Calculated properties

Compound, Symmetry, System, Method, Result
orthorhombic In2N3Sc(010), Immm, 11.6 Å film, GGA-PBEsol, electron affinity χ 3.53 eV
tetragonal Cd4SeTe4Zn(100), I-4m2, 9.0 Å film, PET-MAD-S 1.6+D3(BJ) (machine-learned potential), surface energy σ 0.41 J/m²
tetragonal CrIr4(001), I4/m, 5.7 Å film, r²SCAN, surface energy σ 2.84 J/m²
rhombohedral Cl6NaTl2Y(11-20), R-3, 3.8 Å film, GGA-PBEsol, IP 6.24 eV